Fe-for-Ga substitution with extra H near the interface of a-SiO₂ capping a-InGaZnO₄ (model 2), 4.1 Å into the amorphous InGaZnO4 from interface 1 | r2SCAN meta-GGA (remark: one site in one model; not checked against measurements) | passivation reaction energy referenced to H₂ molecules, with the Fermi level at mid-gap of amorphous InGaZnO₄ (negative = exothermic) -1.54 eV
near-interface Zn vacancy with 2 added H in an amorphous HfO₂/amorphous InGaZn₄O₇ stack, 2.2 Å into the amorphous InGaZn4O7 from interface 1 | r2SCAN meta-GGA (remark: one site in one model; includes a wider rearrangement of the stack; not checked against measurements) | passivation reaction energy referenced to H₂ molecules, with the Fermi level at mid-gap of amorphous InGaZn₄O₇ (negative = exothermic) -3.62 eV
O-deficient site (V_O) with 2 H added, close to the monoclinic HfO₂(001)/a-SiO₂ interface, 0.5 Å into the monoclinic HfO2 from interface 2 | r2SCAN meta-GGA (remark: one site in one model; includes a wider rearrangement of the stack; not checked against measurements) | passivation reaction energy (negative if exothermic) exchanging atoms with H2 molecules (Fermi level at mid-gap of monoclinic HfO2) -1.52 eV
N_O + H near the interface of amorphous Al₂O₃ on amorphous InGaZn₄O₇, 6.4 Å into the amorphous InGaZn4O7 from interface 1 | r2SCAN meta-GGA (remark: one site in one model; includes a wider rearrangement of the stack; not checked against measurements) | passivation reaction energy referenced to H₂ molecules, with the Fermi level at mid-gap of amorphous InGaZn₄O₇ (negative = exothermic) -1.79 eV
Ge_In + H near the interface of amorphous HfO₂ on amorphous In₂O₃, 3.1 Å into the amorphous In2O3 from interface 1 | r2SCAN meta-GGA (remark: one site in one model; includes a wider rearrangement of the stack; not checked against measurements) | passivation reaction energy referenced to H₂ molecules, with the Fermi level at mid-gap of amorphous In₂O₃ (negative = exothermic) -1.91 eV
N dangling bond (backed by three Ga) with added H near the interface of SiO2 on the polar faces of Al0.25Ga0.75N, 1.1 Å into the Al0.25Ga0.75N from interface 2, the N face, (000-1), of Al0.25Ga0.75N against SiO2 | r2SCAN meta-GGA (remark: one site in one model; a lower structure may be missing; not checked against measurements) | passivation reaction energy Er (products minus reactants) using H₂ molecules as the reference, with the Fermi level halfway between the Al₀.₂₅Ga₀.₇₅N band edges -2.54 eV
W_Ga + H near the interface of amorphous HfO₂ on amorphous InGa₃Zn₂O₈, 5.8 Å into the amorphous InGa3Zn2O8 from interface 1 | HSE06 hybrid DFT (remark: one site in one model; includes a wider rearrangement of the stack; not checked against measurements) | passivation reaction energy referenced to H₂ molecules, with the Fermi level at mid-gap of amorphous InGa₃Zn₂O₈ (negative = exothermic) -1.74 eV
Mg_In + H near the interface of amorphous Al₂O₃ on amorphous In₃GaZn₂O₈, 2.4 Å into the amorphous In3GaZn2O8 from interface 1 | HSE06 hybrid DFT (remark: one site in one model; includes a wider rearrangement of the stack; not checked against measurements) | passivation reaction energy referenced to H₂ molecules, with the Fermi level at mid-gap of amorphous In₃GaZn₂O₈ (negative = exothermic) -2.16 eV
dangling bond on twofold Si-coordinated N with H added near the Si₃N₄/Si(001) interface, 1.4 Å into the amorphous Si3N4 from interface 2 | HISS (remark: one site in one model; a lower structure may be missing; not checked against measurements) | ΔE_rxn for passivation (ref. molecular H₂, EF at Si midgap, neg. = exothermic) -1.88 eV
N_O + H near the interface of amorphous HfO₂ on amorphous In₃GaZn₂O₈, 6.4 Å into the amorphous In3GaZn2O8 from interface 1 | HISS (remark: one site in one model; includes a wider rearrangement of the stack; the passivant doesn't stay bonded at the defect; not checked against measurements) | passivation reaction energy referenced to H₂ molecules, with the Fermi level at mid-gap of amorphous In₃GaZn₂O₈ (negative = exothermic) -2.17 eV
an O vacancy with added H near the interface of amorphous Al2O3 on amorphous InGa3Zn2O8, 0.7 Å into the amorphous Al2O3 from interface 1 | HISS (remark: one site in one model; a lower structure may be missing; the passivant doesn't stay bonded at the defect; includes a wider rearrangement of the stack; not checked against measurements) | passivation reaction energy referenced to H₂ molecules, with the Fermi level at mid-gap of amorphous InGa₃Zn₂O₈ (negative = exothermic) -2.67 eV
an N dangling bond (backed by two Si) with added H near the interface of Si2N2O on Si(001), 3.2 Å into the amorphous Si2N2O from interface 2 | r2SCAN meta-GGA (remark: one site in one model; a lower structure may be missing; not checked against measurements) | ΔE_rxn for passivation (ref. molecular H₂, EF at Si midgap, neg. = exothermic) -1.98 eV